Calculated properties

BEEF-vdW on rev-vdW-DF2 geometries run on bare α-Al2O3(0001), ordered monolayer of the amine C18H39N (R-NH2 → RNH2*, R = octadecyl) (remark: this kind of calculation missed its lab check) finished: packing density with the lowest energy per molecule among 2.56, 3.41 and 5.11 = 2.56 molecules/nm²
HSE06 hybrid DFT run on Sn substitutional at the Hf site of freestanding single-layer 1T-HfS₂ (remark: such sites, shapes and spins missed their lab check) finished: total spin moment, charge state -1 = 1 Bohr magnetons, minimum Sn–S distance for defect charge -1 = 2.62 Å, q_Bader(Sn), charge state -1 = 1.53 e, total spin moment, charge state -2 = 0.0 Bohr magnetons, minimum Sn–S distance for defect charge -2 = 2.71 Å, q_Bader(Sn), charge state -2 = 1.24 e
LAK + Boltzmann transport with a constant mean free path run on Li₃Zn₂Sn₄ (P6₃/mmc, #194), crystal structure from r2SCAN (remark: not checked against measurements) finished: transverse ordinary magnetoresistance Δρ/ρ0 (three-axis mean, B × mean free path = 100 T·nm) = 3.5 %, transverse ordinary magnetoresistance Δρ/ρ0 (three-axis mean, B × mean free path = 1000 T·nm) = 65 %, longitudinal orbital magnetoresistance Δρ/ρ at Bℓ = 100 T nm, averaged over three axes = 1.1 %, longitudinal orbital magnetoresistance Δρ/ρ at Bℓ = 1000 T nm, averaged over three axes = 13 %
RPBE//rev-vdW-DF2 run on Ti(cyclo[CCHCHCHCH])* dissociation on Al-terminated Al₃Ti(110) (forming Ti* + cyclo[CCHCHCHCH]*) (remark: this method puts whole depositions too far uphill) finished: reaction energy with each species adsorbed separately = 1.87 eV
DFT (PBEsol) run on Gd-doped wurtzite Al₀.₇₅Sc₀.₂₅N with Gd on 4.17% of cation sites, σ = 0, monodomain, single SQS configuration, Al₃₄Sc₁₂Gd₂N₄₈ (remark: the same calculation in r2SCAN+rVV10 missed its lab check) finished: piezoelectric strain constant d33 = 18.7 pm/V, piezoelectric strain constant d31 = -7.1 pm/V, piezoelectric strain constant d15 = -3.4 pm/V, d33,f of a substrate-clamped film along the c axis = 10.57 pm/V
PBEsol on HSE06 geometries run on 4H-SiC (P6₃mc, #186), Cl-O pair (Cl_C–Oᵢ), 4H polytype, charge 0, spin 1/2, on the quasi-cubic site of C, about Cs symmetry, nucleus: Si with 4 C at 1.87 to 1.89 Å, 4.83 Å from the atom with the most spin, mean of 2 alike finished: net spin within the atom's Voronoi cell = 0.009 electrons
CCSD(T)//ωB97X-D3(BJ) run on the gas-phase dissociative ionization e⁻ + PbF3 → PbF2⁺ + F + 2 e⁻ (remark: not checked against measurements) finished: thermochemical threshold at 0 K = 12.91 eV
r2SCAN on r2SCAN+rVV10 geometries run on α-cristobalite SiO2(101) with 4.9 single silanols per nm², C atom (bonded to H, 2 C and La; one of 15 alike) of intact adsorbed LaCp3, coverage 0.61 per nm² finished: atoms-in-molecules (AIM) charge on C in the ground state = -0.21 e, difference between the highest and lowest initial-state C 1s shifts of like atoms = 0.27 eV
transition-state theory on HSE06-D3(BJ)//r2SCAN+rVV10 run on amorphous HfO₂ surface with an OH density of 6.7 nm⁻², reaction O-[C8H11O2Si]* + Hf(NMe2)4 → O-Hf(NMe2)3* + [C8H11O2Si]NMe2* (Hf(NMe2)4 = tetrakis(dimethylamido)hafnium) at a full inhibitor layer of trimethoxy(phenyl)silane (bound by SiPh(OMe)3 + H* → SiC8H11O2* + CH4O; 2.5 per nm²), less one molecule per cell,, 1.19 nm² slab cell, gas phase at 10 Pa (remark: not checked against measurements; an unconfirmed saddle; one patch of a glass that a learned potential made; the product can fall back, so it assumes a further step that takes 1 s; the reference layer relaxed to a lower form; with estimated vibrations) finished: log10 of net reaction events per site per second at 150 °C, disregarding competing reactions = -25.0, log10 of net reaction events per site per second at 250 °C, disregarding competing reactions = -24.2, log10 of net reaction events per site per second at 350 °C, disregarding competing reactions = -23.7
one-shot HSE06 on r2SCAN+rVV10 orbitals and geometries run on a free-standing (101) film of 4 cation layers cut from anatase (I41/amd) TiO2, 2×1 cell, with 2 HCl taken up on each face per 39 Å² cell (remark: not checked against measurements; sensitive to the arrangement of H; one-shot gaps come out too wide in this compound; the k-mesh can miss a band edge) finished: bulk-referenced electron affinity (average of the two surfaces) = 5.10 eV
r2SCAN meta-GGA run on InGaZnO₄ in the amorphous state, Zn atom (bonded to 4 O; 3.66 Å from the defect) at an O vacancy holding one H (charge +1; as H on metal; the missing O was bonded to 3 In and 1 Ga; nearest metals In at 2.2 Å, Ga at 2.3 Å, In at 2.3 Å, In at 2.7 Å and Ga at 3.6 Å) (remark: such values missed their lab check; a learned potential made the glass) finished: C_Q (e²qQ/h) of ⁶⁷Zn = 17.6 MHz, electric-field-gradient (EFG) asymmetry η = 0.29
LAK on r2SCAN geometries run on amorphous In-Ga-Zn oxide (In:Ga:Zn = 1:1:4), O atom (bonded to 3 In and 1 Zn; to 3 In and 2 Zn without the defect; 3.23 Å from the defect) at an O vacancy holding two H (charge +2; as one H on metal and a hydroxyl; the missing O was bonded to 1 In and 3 Zn; nearest metals Zn at 1.9 Å, Zn at 2.0 Å, Zn at 2.4 Å, In at 2.6 Å and Ga at 3.1 Å) (remark: such values missed their lab check; a learned potential made the glass) finished: ¹⁷O NMR quadrupolar coupling parameter C_Q = -0.84 MHz
rev-vdW-DF2 run on Cu(CF3C(O)CC(CF3)O)(cod) adsorbed on Cu(111), cod: 1,5-cyclooctadiene (remark: some starts fell apart, so it may be short-lived) finished: d_min(Cu_ads-Cu_surf) = 2.47 Å, nearest surface Cu distance from adsorbate C = 2.05 Å, nearest surface Cu distance from adsorbate O = 1.96 Å, largest Cu-C bond length inside the adsorbate = 2.33 Å, longest C-C bond length in the adsorbate = 1.56 Å, length of the Cu–O bond in the adsorbed state = 2.20 Å
harmonic transition-state theory on r2SCAN+rVV10//rev-vdW-DF2 run on decomposition of adsorbed SiHN(C(CH₃)(NCH₃))(CH₃) to adsorbed SiN(C(CH₃)(NCH₃))(CH₃) and adsorbed H over Co(0001) (remark: the same calculation in rev-vdW-DF2 missed its lab check on barriers) finished: log₁₀ of the forward rate constant kf (s⁻¹) at 200 °C = 8.3, log₁₀ of the forward rate constant kf (s⁻¹) at 300 °C = 9.1, log₁₀ of the forward rate constant kf (s⁻¹) at 400 °C = 9.7, base-10 logarithm of the per-site reverse rate constant in s⁻¹ at 300 °C and unit coverages = 5.1
rev-vdW-DF2//r2SCAN+rVV10 run on clean W(110) surface, reaction MoCl5 → MoCl4* + Cl* at a full inhibitor layer of iodoethane (bound by EtI → C2H4* + I* + ½ H2; 2.7 per nm²), less one molecule per cell,, 1.48 nm² supercell (remark: not checked against measurements; its electronic state is in doubt; the inhibitors move aside, over an unknown barrier; the reference layer relaxed to a lower form) finished: reaction energy from the separated reactants to the adsorbed products = -5.33 eV
transition-state theory on optB88-vdW//r2SCAN+rVV10 run on clean Ru(0001) surface, reaction C2F3O2* → CF3* + CO2 at a full inhibitor layer of CF3COOH (bound by CF3COOH → C2O2F3* + ½ H2; 6.3 per nm²), 1.57 nm² supercell (remark: r2SCAN+rVV10 missed its lab check on layers' densities and losses; faster ways of decomposing weren't searched; other bonds change too; the loss may only thin the layer; with estimated vibrations) finished: log10 of net reaction events per site per second at 150 °C, disregarding competing reactions = -11.5, log10 of net reaction events per site per second at 250 °C, disregarding competing reactions = -6.8, log10 of net reaction events per site per second at 350 °C, disregarding competing reactions = -3.6, log10 of net reaction events per site per second at 450 °C, disregarding competing reactions = -1.3
ωB97M-V//ωB97X-D3(BJ) run on electron-induced heterolytic cleavage RuS₂ → RuS⁺ + S⁻ in the gas phase (remark: not checked against measurements; unsure, as CCSD(T) disagrees; a ground state's spin is unsure) finished: thermochemical threshold at 0 K = 9.62 eV
r2SCAN-D4/SMD//B3LYP-D4 run on OH⁻-induced splitting of the Si–N bond of the water-solvated silicon nitride cluster Si(NH₂)₂(OH)-NHSiH₃, no further explicit waters, etchant at 1 mol/L, associative path (remark: this method missed its lab check; the change with temperature is unreliable; with so few waters the separated reactants lie too high, so the etchant seems too reactive; ωB97M-V's Si-N barriers are far below those from measured etch rates) finished: lg(k/s⁻¹) per bond from Eyring theory at 80 °C and c(etchant) = 1 mol/L = 2.3
RPBE on rescaled rev-vdW-DF2 geometries run on inward diffusion of O at the Al/Co-terminated CoAl(110) surface, the most weakly bound atom of an adsorbed layer of 10.3 O atoms/nm² (7 per cell), with the others left on the surface, from its most stable site on the surface to that up to 2.15 Å deep (remark: not checked against measurements; magnetic, but relaxed without spin) finished: zero-point-exclusive overall barrier height = 1.44 eV
ωB97M-V//r2SCAN+rVV10 run on a-Si₃N₄ surface bearing 4.3 NH₂ groups and 4.3 NH groups per nm², inhibitor layer of isopropanol (bound by iPrOH → C3H7O* + H*, opening a bond of the surface), 1.16 nm² supercell (remark: r2SCAN+rVV10 missed its lab check on layers' densities and losses; one more molecule would fit; one patch of a glass that a learned potential made; sensitive to the site; the slab has a lower form; this layer may not form) finished: ΔE per molecule added, θ = 0.9 → 1.7 nm⁻² = -1.61 eV, ΔE per molecule added, θ = 1.7 → 2.6 nm⁻² = -0.83 eV
ωB97M-V//ωB97X-D3(BJ) run on product complex for SiCl₃(CH₂CH₂CH₃) + Si(CH₃)(OSiH₃)₃ → SiCl₂(CH₃)(CH₂CH₂CH₃) + SiCl(OSiH₃)₃ in the gas phase, singlet; second reactant: a molecular model of a methyl; surface modeled: a low-k organosilicate (remark: not checked against measurements) finished: enthalpy at 298 K with respect to the infinitely separated reactants = -29.5 kJ mol⁻¹
DFT (PBEsol) run on RP-structured Sr₂ZrO₄, (001)-oriented film under 0% biaxial strain, space group P42/ncm, axes of the ideal Ruddlesden-Popper cell with a ≤ b (remark: the same calculation in r2SCAN+rVV10 missed its lab check; r2SCAN+rVV10 missed a lab check of how strain shifts anatase's soft mode) finished: wavenumber of the soft transverse optical phonon polarised along a = 136 cm⁻¹, ω_soft (E ∥ b) = 136 cm⁻¹, polar soft-mode frequency ωSM along c = 168 cm⁻¹, fractional soft-mode contribution to ε_ion along a = 0.24, soft-mode dielectric strength normalised to the sum over all polar phonons (E ∥ b) = 0.24, soft-mode fraction of the ionic dielectric tensor component ε_ion,cc = 0.33
PBEsol ΔSCF on r2SCAN+rVV10 geometries run on bare Ir(111), C atom (in C2H6N; bonded to 3 H and N; one of 2 alike) of reacted ZrCp(NMe2)3 (split into C9H17N2Zr (on Ir) and C2H6N (on Ir)), coverage 0.98 per nm² (remark: not checked against measurements; other products may be lower) finished: C 1s core-level shift (CLS) referenced to C bonded to 3 H and N in a free ZrCp(NMe2)3 molecule, with the adsorbate-free substrate's work function added = 0.04 eV
detailed balance with unit sticking on rev-vdW-DF2 run on NHNH on Mo(110) (remark: this method missed its lab check on binding energies) finished: log10(kd/s⁻¹) for desorption at 200 °C = -21.5, log10(kd/s⁻¹) for desorption at 300 °C = -14.7, log10(kd/s⁻¹) for desorption at 400 °C = -10.0
HSE06 on r2SCAN geometries run on non-crystalline In–Ga–Zn oxide with [In]:[Ga]:[Zn] = 5:1:3, O atom (bonded to 3 In and 1 Ga at 1.86 to 2.46 Å), pristine structure from quench run 4 (remark: such values missed their lab check; a learned potential made the glass) finished: ¹⁷O NMR quadrupolar coupling parameter C_Q = 3.29 MHz
r2SCAN meta-GGA run on non-crystalline In–Ga–Zn oxide with [In]:[Ga]:[Zn] = 1:4:1, O atom (bonded to 1 In and 2 Ga; 2.69 Å from the defect) at an O vacancy holding one H (charge +1; as H on metal; the missing O was bonded to 1 In and 2 Ga; nearest metals Ga at 1.7 Å, Ga at 1.9 Å, In at 2.2 Å, Ga at 3.4 Å and In at 3.4 Å) (remark: not checked against measurements; a learned potential made the glass; without the cell's charged background, about 0.2 eV higher per unit of positive charge; with the core hole its sign may differ) finished: initial-state ΔBE(O 1s) vs. the O mean in the defect-free film = 0.38 eV, ΔEB(O 1s, initial state) with respect to the same site in the defect-free cell = 0.16 eV
DFT (PBEsol) run on Pt (Fm-3m), solute Ag on the (111) surface, unreconstructed, with the B step (close-packed, with a triangular microfacet), on the vicinal (332) surface with terraces 12.8 Å wide, one Ag per 8.3 Å of step, with Ag in place of a step-edge Pt atom (remark: converged only to about 0.04 eV) finished: WF shift vs. the pristine surface = -0.12 eV
r2SCAN+rVV10 run on bare TiN(100), reaction [C6H6N]* + WF6 → F* + [C6H6N]WF5 at a full inhibitor layer of aniline (bound by aniline → C6H6N* + ½ H2; 4.5 per nm²), 1.78 nm² cell (remark: not checked against measurements; other bonds change too) finished: reaction energy including product desorption, relative to the separated reactants = 0.01 eV
r2SCAN meta-GGA run on non-crystalline In–Ga–Zn oxide with [In]:[Ga]:[Zn] = 10:1:1, H atom (neighbours In at 1.96 Å (which has 4 O), In at 2.26 Å (5 O), In at 2.35 Å (5 O); nearest O at 2.69 and 2.74 Å) at an O vacancy holding one H (charge +1; as H on metal; the missing O was bonded to 4 In; nearest metals In at 2.2 Å, In at 2.2 Å, In at 2.3 Å, In at 2.3 Å and In at 3.4 Å) (remark: such values missed their lab check, which had only other elements; a learned potential made the glass) finished: quadrupolar coupling C_Q(²H) = 0.024 MHz, electric-field-gradient (EFG) asymmetry η = 0.52
r2SCAN meta-GGA run on the Σ19 (331)[1-10] symmetric tilt grain boundary in rock-salt MgO (remark: not checked against measurements) finished: separation energy per unit area with respect to the crystal's relaxed free surfaces = 4.85 J m⁻², single-crystal cleavage work parallel to the boundary planes = 7.13 J m⁻²
B2GP-PLYP-D3(BJ)//ωB97X-D3(BJ) run on dissociative attachment of a free electron to an isolated SnS molecule to form Sn⁻ and S (remark: not checked against measurements) finished: thermochemical threshold at 0 K = 3.75 eV
r2SCAN meta-GGA run on non-crystalline In–Ga–Zn oxide with [In]:[Ga]:[Zn] = 3:1:1, In atom (bonded to 5 O; 3.55 Å from the defect) at an O vacancy holding one H (charge +1; as H on metal; the missing O was bonded to 2 In, 1 Ga and 1 Zn; nearest metals Ga at 1.9 Å, In at 2.4 Å, In at 2.5 Å, Zn at 2.6 Å and In at 3.4 Å) (remark: such values missed their lab check, which had only other elements; a learned potential made the glass) finished: nuclear quadrupole interaction constant C_Q(¹¹⁵In) = 188 MHz, electric-field-gradient (EFG) asymmetry η = 0.84